Simulation summary

Within r2SCAN molecular dynamics, the recoil ejection of SiBr from the surface of clean Si(100)-p(2×2) buckled-dimer surface after addition of 1.7 HBr per nm² (18.89 eV center-of-mass recoil of SiBr along the outward normal, with its Si atom 2.08 Å below the highest atom and 3 Si-Si bonds to the substrate, cell area 1.18 nm², T = 0 K, one trajectory) is found to have a gain in potential energy (at 9.06 fs) of 0.92 eV, a gain in potential energy (at 18.48 fs) of 2.65 eV, a gain in potential energy (at 28.14 fs) of 4.29 eV, a gain in potential energy (at 38.13 fs) of 5.46 eV, a gain in potential energy (at 50.23 fs) of 6.38 eV and a gain in potential energy (at 61.07 fs) of 7.25 eV.
the aqueous cleavage of the Si-Ge bond of SiH2(GeH3)-GeH3 (a cluster model of SiGe) by HF with H3O⁺ (3 further explicit waters, etchant at 1 mol/L, its parts already together, associative path) was studied in r2SCAN-D4/SMD//B3LYP-D4 (remark: this method missed its lab check; the change with temperature is unreliable; ωB97M-V's barriers for Ge and SiGe are far above those from measured etch rates), where its log10 of the Eyring rate per bond in s⁻¹ (80 °C, 1 mol/L of preassociated etchant) equals -8.4.
Within r2SCAN+rVV10, monoclinic (P21/c) Hf0.5Zr0.5O2 with Y on 9.38% of the cation sites and V on 9.38% of the cation sites (stress-free, one quasi-random Hf13Zr13Y3V3O64 cell) (remark: not checked against measurements) is found to have a shortest edge of the pseudocubic cell of 5.115 Å, a middle edge of the pseudocubic cell of 5.161 Å and a longest edge of the pseudocubic cell of 5.352 Å.
Within r2SCAN+rVV10//rev-vdW-DF2, the reaction Rh(acac)3* → Rh(acac)2* + acac* on Rh(111) precovered with 0.6 acac per nm² (1.57 nm² cell, acac: acetylacetonate) (remark: the same calculation in rev-vdW-DF2 missed its lab check on clean surfaces' barriers; an earlier saddle may be higher; the slab's lower magnetic state isn't used) is found to have an activation barrier from the adsorbed reactant of 1.69 eV.
Within r2SCAN with half a core hole, the mean spectrum of 8 random O atoms in amorphous In-Ga mixed oxide with a molar In-to-Ga ratio of 2:1 (defect-free, melt-quenched sample 4, broadened by 1 eV, energy scale aligned to the experimental peak of ZnO) (remark: not checked against measurements; a learned potential made the glass) is found to have a peak cross-section of the O K-edge absorption (1st of 2 peaks) of 0.96 Mb and a peak cross-section of the O K-edge absorption (2nd of 2 peaks) of 0.99 Mb.
the reaction Ru(acac)2(CO)2* → Ru(acac)2(CO)* + CO* on Ru(0001) precovered with 4.4 C2H5 per nm² (1.59 nm² cell, acac: acetylacetonate) was studied in harmonic transition-state theory on optB88-vdW//rev-vdW-DF2 (remark: the same calculation in rev-vdW-DF2 missed its lab check on clean surfaces' barriers; the layer rearranges into a higher form than its reference, and a lower one may exist; the search may have missed a lower arrangement of the layer; any barrier to entering the layer is left out; may be too fast, as any rise to the separated fragments isn't counted), where its log10 of the reaction probability per collision from the gas (300 °C, if the layer doesn't block it) equals 0.0.
Within rev-vdW-DF2, SiH3N(CH3)2* → N(CH3)2* + SiH3* on Cl-precovered (8.5 nm⁻²) Co/Si-terminated CoSi(100) (1.17 nm² of surface per periodic cell) (remark: this method missed its lab check on clean surfaces' barriers; the surface itself rearranges; the layer rearranges into a higher form than its reference, and a lower one may exist; a lower path, on which other bonds change too, may exist; only an estimate, as no saddle converged; it binds differently on the clean surface) is found to have an energy of the transition state less that on the clean surface, both relative to the gas of 4.13 eV.
Within r²SCAN, wurtzite GaN with Be on 16.7% of the cation sites and Ge on 16.7% of the cation sites (stress-free, one quasi-random Ga32Be8Ge8N48 cell, lowest unconstrained path found for polarization reversal in 48 formula units) (remark: not checked against measurements) is found to have a switching barrier of 97.5 meV per formula unit.
A defect pair of magnesium incorporated on the silicon sublattice and boron incorporated on the carbon sublattice (Mg_Si–B_C) in 4H-silicon carbide (on the hexagonal site of Si and the quasi-cubic site of C, magnetic moment 2 μB at charge +1 and 1 μB at charge 0, metastable configuration at charge +1) was studied in HISS (remark: one charge is never the lowest (negative U); such values missed their lab check), where its relaxation energy (charge +1, from the geometry of charge 0) equals 0.36 eV, its Huang Rhys factor (charge +1, from the geometry of charge 0) equals 5.9, its effective phonon energy (charge +1, along the +1/0 configuration coordinate) equals 53 meV, its relaxation energy (charge 0, from the geometry of charge +1) equals 0.44 eV, its Huang Rhys factor (charge 0, from the geometry of charge +1) equals 6.3 and its effective phonon energy (charge 0, along the +1/0 configuration coordinate) equals 63 meV.
the conversion of [Zr(OH)2(H2O)6]²⁺ to [Zr(C6H5O3)(OH)(H2O)4]²⁺ in water with uptake of one C6H6O3 and loss of 3 H2O (ligand, in any protonation state: maltolate) was studied in LC-ωPBE-D3(BJ)/SMD//B3LYP-D4 with no outer waters (remark: not checked against measurements, and ωB97M-V/SMD's mean absolute error on binding constants is 9.3 log units), where its log10 of the equilibrium constant at 25 °C equals 12.8.
the gas-phase reaction Rh(C2H4)2(acac) + PH3 → RhH(C2H4)2(acac)(PH2) (acac: acetylacetonate) was studied in transition-state theory with Eckart tunneling on r2SCAN-D4//ωB97X-D3(BJ) (remark: the same calculation in ωB97M-V missed its lab check on rates; may be far slower at low pressure), where its log10 of the rate constant in cm³ molecule⁻¹ s⁻¹ (100 °C, high-pressure limit) equals -19.2, its log10 of the rate constant in cm³ molecule⁻¹ s⁻¹ (200 °C, high-pressure limit) equals -18.0, its log10 of the rate constant in cm³ molecule⁻¹ s⁻¹ (300 °C, high-pressure limit) equals -17.2 and its log10 of the rate constant in cm³ molecule⁻¹ s⁻¹ (400 °C, high-pressure limit) equals -16.6.
cubic rocksalt (B1) GaN with beryllium and silicon substituting 25% and 25% of the cations, respectively (relaxed lattice parameters and positions (zero stress), one Ga24Be12Si12N48 SQS, no configurational averaging) was studied in r2SCAN+rVV10, where its mean Bader charge of Ga equals 1.75 e, its mean Bader charge of Si equals 3.14 e, its mean Bader charge of Be equals 1.73 e and its mean Bader charge of N equals -2.10 e.
Within r2SCAN ΔSCF on r2SCAN+rVV10 geometries, a surface Ga atom (bonded to 4 O, and to O of the adsorbate; 1.9 Å below the adsorbate-free surface's top heavy atom) beside reacted atomic O (turned into HO2 (with OH from the slab, on Ga)) on hydroxylated β-Ga2O3(010), with 5.8 terminal OH and 5.8 bridging OH per nm² (coverage 0.73 per nm²) (remark: its lab check passed, but had no case like this; its calibration, in a metal, may not carry over; other products may be lower) is found to have a core-level Ga 2p3/2 binding energy (from the vacuum level of the adsorbate-free surface, calibrated to one measured line) of 1122.58 eV.
Within r²SCAN, a Zn atom (bonded to 5 O; to 4 O without the defect; 2.99 Å from the defect) at an O vacancy (charge +2; the missing O was bonded to 3 In and 1 Zn; nearest metals Zn at 1.8 Å, In at 2.5 Å, In at 2.7 Å, In at 2.7 Å and Zn at 3.0 Å) in amorphous In-Zn oxide (In:Zn = 1:1) (remark: not checked against measurements; a learned potential made the glass; includes a lasting rearrangement of the glass; without the cell's charged background, about 0.2 eV higher per unit of positive charge; with the core hole its sign may differ) is found to have an initial-state Zn 1s binding-energy shift (relative to its element's mean in the defect-free film) of -0.08 eV and an initial-state Zn 1s binding-energy shift (relative to the same atom without the defect) of -0.29 eV.
Within LAK on r2SCAN geometries, an O atom (bonded to 1 In, 1 Ga and 1 Zn; 3.97 Å from the defect) at an O vacancy holding one H (charge +1; as H on metal; the missing O was bonded to 2 In and 1 Ga; nearest metals Ga at 1.9 Å, In at 2.3 Å, In at 2.3 Å, Zn at 3.0 Å and In at 3.7 Å) in amorphous In-Ga-Zn oxide (In:Ga:Zn = 1:2:1) (remark: such values missed their lab check; a learned potential made the glass) is found to have a quadrupole coupling C_Q of ¹⁷O of 4.15 MHz.
Within HSE06, Al on C's site next to Al on C's site in C in Fd-3m (in its lowest form at each charge) (remark: the pair may not be bound) is found to have a change in formation energy at a hydrostatic volume change of -1.5% (charge -1, Fermi level at the valence band top) of 791 meV, a change in formation energy at a hydrostatic volume change of +1.5% (charge -1, Fermi level at the valence band top) of -780 meV, a change in formation energy at -2% biaxial strain in the (001) plane in the most favourable orientation (charge -1, Fermi level at the valence band top) of 1484 meV, a change in formation energy at +2% biaxial strain in the (001) plane in the most favourable orientation (charge -1, Fermi level at the valence band top) of -2223 meV, a change in formation energy at -1% strain under uniaxial stress along [110] in the most favourable orientation (charge -1, Fermi level at the valence band top) of 239 meV and a change in formation energy at +1% strain under uniaxial stress along [110] in the most favourable orientation (charge -1, Fermi level at the valence band top) of -571 meV.
A defect pair of interstitial hydrogen and yttrium incorporated on the lanthanum sublattice (H_i–Y_La) in A-type lanthanum oxide (charge 0, spin 1/2, about Cs symmetry, nucleus: O with 1 Y at 2.24 Å, 3 La at 2.38 to 2.46 Å and 1 H at 2.56 Å, 2.56 Å from the atom with the most spin) was studied in DD-PBE0 on HSE06 geometries (remark: this charge is never the stable one), where its isotropic ¹⁷O hyperfine coupling a equals -8.30 MHz, its axial ¹⁷O hyperfine coupling b (A∥ = a + 2b) equals -6.79 MHz, its quadrupole coupling eQVzz/h of ¹⁷O equals -0.43 MHz and its net spin on the atom (in its Voronoi cell) equals 0.038 electrons.
Within r²SCAN, an extra N atom in amorphous Ir45Ta55 (in one cell, at the most stable site, with nearby atoms Ta 2.08, Ta 2.12, Ta 2.18, Ta 2.23, Ta 2.31, Ta 2.48 Å away) (remark: a learned potential made the glass) is found to have a Bader charge of N of -1.75 e, a rough partial volume of N of 3.8 Å³ and a largest displacement of a host atom (one of Ta) of 0.60 Å.
Within r²SCAN, substitutional P on the Ni site in amorphous Ni50Ta50 (site average) (remark: not checked against measurements; a learned potential made the glass; only 2 sites gave a value; sites were chosen for an easy hop of the host's atom) is found to have a binding energy to a neighbouring Ni vacancy (positive if they attract) of 0.23 eV and a barrier to hop into a neighbouring Ni vacancy of 1.04 eV.
Within G0W0@ωB97X-D3(BJ)//ωB97X-D3(BJ), gaseous Zn(CH2tBu)Cl (name: chloro(neopentyl)zinc) (remark: not checked against measurements) is found to have a binding energy of occupied level 2 (counted from the highest, with levels of like energy grouped) of 11.2 eV, a binding energy of occupied level 3 (counted from the highest, with levels of like energy grouped) of 11.8 eV, a binding energy of occupied level 4 (counted from the highest, with levels of like energy grouped) of 12.3 eV, a binding energy of occupied level 5 (counted from the highest, with levels of like energy grouped) of 12.7 eV, a binding energy of occupied level 6 (counted from the highest, with levels of like energy grouped) of 13.3 eV and a binding energy of occupied level 7 (counted from the highest, with levels of like energy grouped) of 14.0 eV.
Within DD-PBE0 on HSE06 geometries, N on O's site next to a vacancy of O in ZrSiO4 in I41/amd (charge 0, spin 1/2, about Cs symmetry, nucleus: Si with 2 O at 1.63 Å and 1 N at 1.64 Å, with the most spin) (remark: this charge is never the stable one; the isotropic part lacks core polarization) is found to have an isotropic ²⁹Si hyperfine coupling a of -265 MHz and an axial ²⁹Si hyperfine coupling b (A∥ = a + 2b) of -35.5 MHz.
Si–Si scission by aqueous N(CH3)4⁺/OH⁻ in Si(SiH3)3-SiH3 (Si cluster model) (3 additional explicit water molecules, 1 M preassociated etchant, associative pathway) was studied in r2SCAN-D4/SMD//B3LYP-D4 (remark: this method missed its lab check), where its Gibbs energy of the reactant complex relative to the separated reactants (25 °C) equals 32.9 kJ/mol, its Gibbs energy of the first transition state relative to the separated reactants (Si-O forms, 25 °C) equals 52.5 kJ/mol, its Gibbs energy of the first intermediate relative to the separated reactants (adduct, 25 °C) equals 46.2 kJ/mol, its Gibbs energy of the second transition state relative to the separated reactants (Si-Si breaks, 25 °C) equals 65.3 kJ/mol, its Gibbs energy of the second intermediate relative to the separated reactants (with the bond broken and a new group on the center, 25 °C) equals 52.8 kJ/mol and its Gibbs energy of the third transition state relative to the separated reactants (H transfer, 25 °C) equals 47.4 kJ/mol.
Within r²SCAN, an additional silver atom in the amorphous GeSe2 matrix (defect charge +1, EF at mid-gap, mean over cells (lowest-energy site in each)) (remark: not checked against measurements; a learned potential made the glass; the guest binds to a flaw of the glass in some cells; the glass settled further in some cells) is found to have a solution energy (against bulk Ag) of 0.21 eV and a solution energy (against a free Ag atom) of -2.66 eV.
A Cl atom (bonded to W, and to Al of the surface; Cl-W 2.47 Å, Cl-surface Al 2.34 Å; one of 2 alike) of intact adsorbed WCl6 on clean NiAl(110) (adsorbed at an areal density of 1.08/nm²) was studied in r2SCAN ΔSCF on r2SCAN+rVV10 geometries (remark: its lab check passed, but had no case like this; partly dissociated, with a bond stretched by over 18%; may be in another magnetic state; at best metastable, as a reacted form is lower), where its core-level Cl 2p3/2 binding energy (from the Fermi level, calibrated to one measured line) equals 198.68 eV.
Within LAK on r2SCAN geometries, an O atom (bonded to 3 In; 3.70 Å from the defect) at an O vacancy (charge 0; the missing O was bonded to 1 In, 2 Ga and 1 Zn; nearest metals Ga at 1.8 Å, In at 1.8 Å, Zn at 2.5 Å, Ga at 2.5 Å and Ga at 3.5 Å) in a-InGaZnO (In:Ga:Zn = 3:2:1) (remark: such values missed their lab check; a learned potential made the glass) is found to have a quadrupole coupling C_Q of ¹⁷O of -4.12 MHz.
Within rev-vdW-DF2//r2SCAN+rVV10, the etch step (*Ge)2(*GeH)Ge(SH) + HF(g) + HF(g) → (*Ge)2GeF(SH) + *GeH2 + HF(g) (HF breaking the Ge-Ge dimer bond, with a second HF as the proton's relay) on Ge(100)-(2×1), with one SH and one H on each dimer, and every SH on the same side of the row (at a site where one Ge atom starts bonded to S at 2.26, Ge at 2.45, Ge at 2.46, Ge at 2.50 Å, 1.28 nm² cell) (remark: r2SCAN+rVV10 missed its lab check on barriers; the relay never takes the proton) is found to have an activation barrier (from the adsorbed state) of 1.50 eV, a transition-state energy (relative to the separated reactants) of 0.61 eV and a reverse barrier (from the adsorbed products) of 1.30 eV.
Magnesium incorporated on the hafnium sublattice (Mg_Hf) in HfO2 (hafnium oxide) in Pca2_1 (net spin moment: 0 μB for charge 0, 1 μB for charge -1) was studied in r²SCAN (remark: one charge is never the lowest (negative U); this method missed its lab check), where its transition level above valence band (0/-1) equals 0.65 eV and its transition level below conduction band (0/-1) equals 4.29 eV.
Within RPBE ΔSCF on r2SCAN+rVV10 geometries, an O atom (bonded to S, and to Ti of the surface) of intact adsorbed SOCl2 on bare TiN(100) (coverage 0.86 per nm²) (remark: its lab check passed, but had no case like this; partly dissociated, with a bond stretched by over 18%; at best metastable, as a reacted form is lower) is found to have a core-level O 1s binding energy (from the Fermi level, calibrated to one measured line) of 531.12 eV.
W on In's site in InAlP2 in P-4m2 (with the pure elements as reservoirs) was studied in HSE06 (remark: a hybrid suits this metal reservoir poorly; not checked against measurements), where its formation energy with Fermi level in mid gap equals 2.88 eV, its most stable charge with Fermi level in mid gap equals 1 e, its formation energy with Fermi level at valence band top (charge +2) equals 1.65 eV, its formation energy with Fermi level at valence band top (charge +1) equals 1.74 eV, its formation energy with Fermi level at valence band top (charge 0) equals 3.07 eV and its formation energy with Fermi level at valence band top (charge -1) equals 4.99 eV.
Within r2SCAN+rVV10, a SrZrO3-based perovskite alloy with 1 La on the Sr sublattice and 1 N on the O sublattice per 8 formula units (unstressed, most stable arrangement identified, Pm space group, pseudo-cubic notation with a ≤ b ≤ c) (remark: not checked against measurements; includes local shifts around the defects) is found to have a mean polar displacement of Zr along a of 0.000 Å, a mean polar displacement of Zr along b of 0.004 Å and a mean polar displacement of Zr along c of 0.000 Å.
Within rev-vdW-DF2 on r2SCAN+rVV10 geometries, one He atom on unsupported pristine monolayer MoSe2 in the 1H phase (at its minimum within the opening) is found to have a size of the largest atomic moment that opposes the main one (in its PAW sphere) of 0.59 μB and a size of the largest atomic moment (in its PAW sphere) of 0.59 μB.
A C atom (bonded to 3 H and S) of intact adsorbed MeSH on hydroxylated anatase TiO2(001) surface (4.7 terminal OH/nm²) (adsorbed at an areal density of 0.78/nm²) was studied in PBEsol ΔSCF on r2SCAN+rVV10 geometries (remark: not checked against measurements; the real surface's full reconstruction is left out), where its core-level C 1s binding-energy shift (relative to C bonded to 3 H and S in gaseous MeSH) equals -0.86 eV.